Computed values

1. Nb2AlScO8 [C222, #21], biaxially strained by +1.2% in the (010) plane: r²SCAN (remark: doubtful) hole mass (harmonic mean over directions) 2.986 m_e
2. MgZnO2 [Cm], at 6 GPa: GGA-PBEsol hole mass (harmonic mean over directions) 0.843 m_e
3. SnGeSSe, two-dimensional structure: PW91 hole mass (harmonic mean over directions) 0.198 m_e
4. MnSe [Cmc21]: optB88-vdW+U hole mass (harmonic mean over directions) 1.096 m_e, largest spin moment on one atom 4.483 μB